r²SCAN predicts that V_Al near the interface of coherently strained Al0.25Ga0.75N on GaN(0001) (4.2 Å into the Al0.25Ga0.75N from interface 1, the Ga face, (0001), of GaN against Al0.25Ga0.75N, at a site bonded to 4 N, Fermi level at the VBM of GaN, against fcc Al) (remark: one site in one model; the defect moves or rebonds away from this site; not checked against measurements) has a formation energy, charge state +4 of 9.30 eV, a formation energy, charge state +3 of 8.88 eV and a formation energy, charge state +2 of 9.23 eV.
detailed balance with unit sticking on r2SCAN+rVV10//rev-vdW-DF2 predicts that SiBr2/HfSi(210) (Si termination, lattice parameters b < c < a) (remark: the same calculation in rev-vdW-DF2 missed its lab check on binding energies; some starts fell apart, so it may be short-lived) has a log₁₀ of the desorption rate coefficient in s⁻¹ at 200 °C of -15.1, a log₁₀ of the desorption rate coefficient in s⁻¹ at 300 °C of -9.5 and a log₁₀ of the desorption rate coefficient in s⁻¹ at 400 °C of -5.7.
r²SCAN predicts that Ta_i in amorphous W64B20N16 (largest interstitial voids as initial sites, relaxed, arithmetic mean over sites) (remark: not checked against measurements; a learned potential made the glass) has a heat of solution relative to bulk Ta of 0.37 eV.
rev-vdW-DF2 predicts that the decomposition of surface-bound CH3OH to surface-bound CH2OH and H on Mo(110) with 3.6 coadsorbed PF3 per nm² (in-plane cell area 1.12 nm²) (remark: this method missed its lab check on clean surfaces' barriers) has an activation energy (Ea) relative to the adsorbed reactant state of 0.76 eV, an activation energy of the reverse reaction from the separately adsorbed products of 1.20 eV and a transition-state destabilization relative to the clean surface, both energies referenced to the gas (positive = less stable) of -0.29 eV.
r²SCAN gives an O atom (bonded to 3 In and 1 Zn; 2.69 Å from the defect) at interstitial H (charge -1; as H on metal; nearest metals Zn at 1.7 Å, In at 1.9 Å, In at 2.7 Å, In at 3.3 Å and Ga at 3.3 Å) in amorphous 5:1:3 indium-gallium-zinc oxide (remark: such values missed their lab check; a learned potential made the glass; usually not the lowest form at this charge) a NQCC C_Q for ¹⁷O of 2.45 MHz and a quadrupolar asymmetry parameter ηQ of 0.52.
optB88-vdW//rev-vdW-DF2 gives the dissociation of adsorbed SiH4 into adsorbed SiH3 and H on the Cl-covered, Si-terminated TaSi2(10-12) surface (9.2 Cl nm⁻²) (in-plane cell area 1.53 nm²) (remark: the same calculation in rev-vdW-DF2 missed its lab check on clean surfaces' barriers; the surface itself rearranges; an adsorbed state may be short-lived; the layer has a lower arrangement that the search missed; the layer rearranges into a higher form than its reference, and a lower one may exist; may include a further rebuilding of the surface; the layer is metastable) an activation energy (Ea) relative to the adsorbed reactant state of 1.25 eV.
PBEsol ΔSCF on r2SCAN geometries predicts that S on the As site next to Be on the Ga site (SAs–BeGa) in CuAu-type As2GaIn (In and Ga in alternate (001) planes (the real alloy is mostly random), charge 0, atom: In with 3 As at 2.61 to 2.63 Å and 1 S at 2.64 Å, 2.6 Å from the defect) (remark: such values missed their lab check, which had only other elements; one k-point can split like atoms by about 0.3 eV) has an In 3d core-electron binding energy shift (ΔCEBE) relative to the pristine lattice of 0.32 eV.
HSE06 predicts that a vacancy on the Ga sublattice next to Be on the Ga site (VGa–BeGa) in zinc-blende gallium monoarsenide (M_tot = 2 μ_B at q = -2, M_tot = 1 μ_B at q = -3) (remark: the pair isn't bound at some charges; such values missed their lab check) has a photoluminescence linewidth at 0 K for recombination of a conduction-band electron with the defect in charge state -2 of 0.14 eV and a luminescence band width at 0 K for capture of a hole by the defect with charge -3 of 0.08 eV.
HSE06 on r2SCAN geometries gives an O atom (bonded to 2 In and 1 Ga; 3.13 Å from the defect) at interstitial H (charge -1; as H on metal; nearest metals In at 1.8 Å, Ga at 2.4 Å, Ga at 2.9 Å, In at 2.9 Å and Zn at 3.0 Å) in amorphous 3:2:1 indium-gallium-zinc oxide (remark: such values missed their lab check; a learned potential made the glass; usually not the lowest form at this charge) a NQCC C_Q for ¹⁷O of 5.72 MHz.
B3LYP-D4/C-PCM gives the first intermediate in the aqueous cleavage of the Ge-O bond of Ge(OH)F2-OSiH3 (a cluster model of SiGe's oxide) by F⁻ (3 further explicit waters, etchant at 1 mol/L, associative path; at this point: adduct) a germanium–oxygen separation along the bond to the leaving group of 1.785 angstrom.
transition-state theory on ωB97M-V//r2SCAN+rVV10 gives the reaction Co(CO)3(NO) → Co(CO)2(NO)* + CO (neutral ligand's displacement) on (0001)-oriented α-Al2O3 with a hydroxylated surface, 15.3 bridge-bonded OH per nm² (A = 1.37 nm² per surface cell) (remark: not checked against measurements; its electronic state is in doubt) a log10(k/s⁻¹) from the adsorbed state at 300 °C of 3.2 and a log10(k/s⁻¹) from the adsorbed state at 400 °C of 4.8.
r2SCAN with semicore states predicts that a Zn atom (bonded to 4 O at 1.87 to 2.03 Å) in a-GaZnO (Ga:Zn = 1:1) (pristine structure from quench run 6) (remark: such values missed their lab check; a learned potential made the glass) has a ⁶⁷Zn quadrupolar coupling constant C_Q of -23.3 MHz.
r2SCAN with semicore states predicts that an O atom (bonded to 2 In and 2 Ga at 1.86 to 2.35 Å) in amorphous In-Ga-Zn oxide (In:Ga:Zn = 1:3:2) (defect-free, quenched sample 6) (remark: such values missed their lab check; a learned potential made the glass) has a NQCC C_Q for ¹⁷O of -3.34 MHz.
RPBE//rev-vdW-DF2 gives the elementary step CHCCHC* + * → CHCCH* + C* on Rh(100) an activation energy (Ea) relative to the adsorbed reactant state of 0.90 eV.
r2SCAN on HSE06 geometries gives a substitutional Mg atom next to a substitutional Be atom (MgC–BeC) in cubic diamond (carbon) (charge -1, spin 1/2, about Cs symmetry, nucleus: C with 4 C at 1.53 to 1.55 Å, 2.38 Å from the atom with the most spin, mean of 2 alike) (remark: in a test radical the isotropic part was over 25% off the all-electron value) an isotropic ¹³C hyperfine coupling constant of 28.6 MHz and a b(¹³C) (where A∥ = a + 2b) of 4.77 MHz.
HSE06-D3(BJ)//r2SCAN+rVV10 predicts that the ligand transfer F* + HCOOH → HCOO* + HF, which hands HCOO to a top Zr atom (originally bonded to 6 F) on ZrF4(-111) in the β phase (surface area of 1.80 nm² per cell) (remark: not checked against measurements) has an adsorption energy of the reactant in the initial state, negative when bound of -1.14 eV, an energy of the adsorbed products relative to the separated reactants, before desorption of 0.35 eV and an energy of the separated products relative to the separated reactants, in the most stable surface configuration found of 0.13 eV.
G0W0@ωB97X-D3(BJ)//ωB97X-D3(BJ) gives gaseous GaMe(NHMe) (name: methyl(methylamido)gallium) (remark: not checked against measurements) an EB of occupied level 13 (numbered from the HOMO, degenerate levels grouped) of 25.5 eV and an EB of occupied level 14 (numbered from the HOMO, degenerate levels grouped) of 26.8 eV.
harmonic transition-state theory on RPBE//rev-vdW-DF2 predicts that the dissociation of adsorbed Hf(NH3)I into adsorbed Hf(NH3) and I on the Hf/N-terminated HfN(100) surface has a log10(kf/s⁻¹) at 200 °C of 8.3, a log10(kf/s⁻¹) at 300 °C of 8.9 and a log10(kf/s⁻¹) at 400 °C of 9.3.
one-shot HSE06 on r2SCAN+rVV10 orbitals and geometries gives a slab model of the orthorhombic Pca21 ZrO2 (001) surface (free-standing, 6 cation layers) (P along c, 1×2 supercell, 2 × (OH⁻ on the P+ face, H⁺ on the P− face), 1 Ta_Zr and 1 N_O per 53 Å² cell, dopants in the surface cation layer of the P+ face) (remark: the same calculation in r2SCAN+rVV10 missed its lab check; includes a lasting rearrangement of the host) a dopant segregation energy referenced to the mid-film site, negative when segregation is favored of -1.128 eV per Ta.
ωB97M-V//ωB97X-D3(BJ) predicts that the gas-phase dissociation Nb(tBu)F4⁻ → Nb(tBu)F3⁻ + F (remark: not checked against measurements; a ground state's spin is unsure) has an E_diss at 0 K of 6.03 eV.
r2SCAN+rVV10 gives a capacitor at V = 0 (film: wurtzite Al0.75Y0.25N (0001), both electrodes: HfN (111) with N termination) (interface with P oriented away from the electrode, 8 cation planes in the film, ordered zigzag chains of minority cations, film's in-plane lattice imposed on NaCl-type HfN, abrupt monodomain model) (remark: not checked against measurements; an electrode reconstructed; the film reconstructed here) an interfacial separation (outermost film cations to first electrode plane) of 3.19 angstrom, a rumpling of the electrode's first atomic plane of 0.15 angstrom, a σ_Bader (electrode half next to the interface) of 3.17 e/nm², an average Bader charge of the film's outermost N atoms of -2.15 e and a signed distance from the film's outermost cation plane to its outermost nitrogen atom (outward positive) of 0.55 angstrom.
PBEsol on r2SCAN+rVV10 geometries gives a free-standing (-111) film of 6 cation layers cut from monoclinic (P21/c) Hf0.5Zr0.5O2 (Hf and Zr in alternate planes, bare, doped with 2 Ga for Hf and 1 O vacancy per 44 Å² cell, dopants in the second cation layer) (remark: not checked against measurements; includes a move of the O vacancy to the surface) a Ga solution energy with β-Ga2O3 as the Ga source and monoclinic HfO2 as the sink of 0.956 eV per Ga and a vacuum-level step change ΔΔE_vac (doped minus undoped, dopant side minus opposite side) of -0.05 eV.
TASK predicts that O vacancy with 2 added F atoms near the amorphous La2O3/amorphous HfO2 interface (0.5 Å into the a-HfO2 from interface 1) (remark: one site in one model; shallow levels aren't counted; includes a wider rearrangement of the stack; its depth differs with its charge) has an equilibrium trap charge state with EF at Ev of a-La2O3 of 3 e and a stable charge state at the CBM of amorphous La2O3 of 0.00 e.
r2SCAN+rVV10//rev-vdW-DF2 gives Co(acac)3 adsorbed on Co/Si-terminated CoSi(100) precovered with 2.6 CH3 per nm² (1.56 nm² cell, acac: acetylacetonate) (remark: the same calculation in rev-vdW-DF2 missed its lab check on clean surfaces; the slab's lower magnetic state isn't used) a surface binding energy of the adsorbate, Eb (negative if bound) of -2.14 eV and a change in adsorption energy relative to the clean surface (positive = weaker binding) of 0.40 eV.